Calculated properties

formula & symmetry & theory & unscreened Drude plasma frequency ħω_p [eV] & unscreened plasma energy (minimum over polarisation directions) [eV] & first (lowest) plasmon energy [eV] & solar absorptivity of the opaque material [%] & daylight transmission at 10 nm thickness [%] & hyperbolic spectral bandwidth Δ(ħω) [eV] & measured \\
\hline
CuSe2 & C2/m & r²SCAN & 4.07 & 1.67 & 19.02 & 56 & 47 & 0.51 & CuSe2 (phase not stated): plasma energy 5.4 eV (approximate, free-carrier part with interband transitions removed, reflectivity Drude-oscillator fit) \\